Calculated properties

(0001) surface of GaN with an F : top-Ga ratio of 3 : 4, ligand transfer F* + SiHCl(CH3)2 → Cl* + SiHF(CH3)2, which hands Cl to a top Ga atom (originally bonded to 3 N and 3 F), simulation cell with a 1.40 nm² cross-section parallel to the surface; r2SCAN+rVV10 (remark: the polar slab has an unscreened field); zero-point correction to the activation barrier from the adsorbed state 0.01 eV; zero-point contribution to the energy of the transition state above the separated reactants 0.01 eV; ZPE contribution to the adsorption energy of the unreacted adsorbed state -0.01 eV
amorphous multicomponent oxide with In, Ga and Zn cations in a mole ratio of 4:1:1, O atom (bonded to 3 In; 3.34 Å from the defect) at interstitial H (charge -1; as H on metal; nearest metals Zn at 1.7 Å, In at 1.9 Å, In at 3.1 Å, Zn at 3.2 Å and In at 3.2 Å); DFT (r2SCAN) (remark: not checked against measurements; a learned potential made the glass; usually not the lowest form at this charge; without the cell's charged background, about 0.2 eV higher per unit of positive charge; with the core hole its sign may differ); ΔE_B(O 1s, initial state) with respect to the pristine-film O average -0.05 eV; initial-state oxygen 1s core-electron binding energy minus that of the same atom without the defect 0.03 eV
clean Cu(100) single-crystal surface, ordered monolayer of the sulfonic acid C6H6O3S (R-SO3H → RSO3* + ½ H2, R = phenyl), coverage 3.94 molecules nm⁻², 2 per surface cell; BEEF-vdW on rev-vdW-DF2 geometries (remark: not checked against measurements); SAM formation energy per molecule vs the unfunctionalized surface and gas-phase precursor (negative if exothermic) -1.33 eV; work function Φ of the uncoated substrate 4.74 eV
polar Pca2₁ phase of HfO2 with 6.25 cat.% Er and compensating vacancies on 1.56% of O sites, lattice-matched to the polar phase's (001) plane under 0% biaxial strain, own minimum-energy orientation, cation disorder from a single Hf30Er2O63 SQS; r2SCAN+rVV10; average effective coordination number of Er 6.4; mean bond length around Er 2.245 Å; average effective coordination number of Hf 6.7; mean bond length around Hf 2.129 Å; average effective coordination number of O 3.4; mean bond length around O 2.133 Å
clean Al(111) single-crystal surface, ordered monolayer of the phosphonic acid C12H27O3P (R-PO(OH)2 → RPO3H* + ½ H2, R = dodecyl), coverage 3.63 molecules nm⁻², 1 per surface cell; rev-vdW-DF2 (remark: not checked against measurements); work function Φ of the uncoated substrate 4.28 eV
bond cleavage in adsorbed AlH(N(CH3)3) yielding the adsorbates AlH and N(CH3)3 on aluminum-terminated NiAl(100); harmonic transition-state theory on RPBE//rev-vdW-DF2 (remark: only an estimate, as no saddle converged); 200 °C forward rate constant, log10(k/s⁻¹) 5.2; 300 °C forward rate constant, log10(k/s⁻¹) 6.6; 400 °C forward rate constant, log10(k/s⁻¹) 7.6; log10 of the reverse rate constant in s⁻¹ at 300 °C, per site at unit coverages 6.8
V_Ge near the interface of SiO2 on strain-relaxed Si0.25Ge0.75(001), 3.3 Å into the Si0.25Ge0.75 from interface 2, site bonded to 3 Ge + 1 Si, E_F at the Si0.25Ge0.75 VBM, vs. Ge; DFT (r2SCAN) (remark: one site in one model; a nearby site is lower; a lower state of another sort isn't counted; not checked against measurements); formation energy (q = 0) 3.17 eV; formation energy (q = -1) 3.14 eV; formation energy (q = -2) 3.56 eV
amorphous gallium zinc oxide with an atomic Ga:Zn ratio of 1:5, O atom (bonded to 1 Ga and 3 Zn; 3.52 Å from the defect) at an O vacancy (charge +2; the missing O was bonded to 4 Zn; nearest metals Zn at 1.6 Å, Zn at 1.9 Å, Zn at 2.2 Å, Zn at 2.5 Å and Zn at 3.1 Å); DFT (r2SCAN) (remark: not checked against measurements; a learned potential made the glass; includes a lasting rearrangement of the glass; without the cell's charged background, about 0.2 eV higher per unit of positive charge; with the core hole its sign may differ); ΔE_B(O 1s, initial state) with respect to the pristine-film O average 0.52 eV; initial-state oxygen 1s core-electron binding energy minus that of the same atom without the defect 0.38 eV
rutile SnO2 (P42/mnm), Cu on Sn's site, net spin 2 μB at charge -1 and 1 μB at charge -2; DD-r2SCAN (remark: such values missed their lab check); vertical luminescence energy for conduction-band electron capture, initial defect charge -1 0.14 eV; vertical defect-to-conduction-band transition energy, initial charge -2 1.97 eV; vertical emission energy for radiative capture of a hole by the defect in charge state -2 2.01 eV; vertical photoionisation energy for hole release from charge state -1 3.85 eV
CH3CCHC(CH3)O* → CH3C(O)CHCCH2* + H* on η2-CuAl(001) (Al/Cu-terminated, axis convention b < c < a); rev-vdW-DF2; d_TS(C-H), breaking bond 1.57 Å; ν_imag of the transition state (magnitude, slab frozen) 787 1/cm; transition-state net Bader charge of the adsorbate -2.12 e; zero-point energy correction to the forward activation energy -0.15 eV
2×1-reconstructed Si(100) slab with both atoms of every dimer singly H-terminated, C atom (in a molecule with no bond to the surface; bonded to 3 H and N; one of 10 alike) of intact adsorbed Ta(NMe2)5, surface coverage 0.85 nm⁻²; r2SCAN ΔSCF on r2SCAN+rVV10 geometries (remark: its lab check passed, but had no case like this); C 1s binding energy (referenced to the vacuum level of the adsorbate-free surface, calibrated to one measured line) 289.74 eV
amorphous multicomponent oxide with In, Ga and Zn cations in a mole ratio of 1:2:1, O atom (bonded to 2 Ga and 2 Zn at 1.86 to 2.17 Å), pristine, quenched model 7; DFT (r2SCAN) (remark: such values missed their lab check; a learned potential made the glass; the sign means little, as η is near 1); nuclear quadrupole coupling constant C_Q of ¹⁷O 1.05 MHz; η_Q 0.99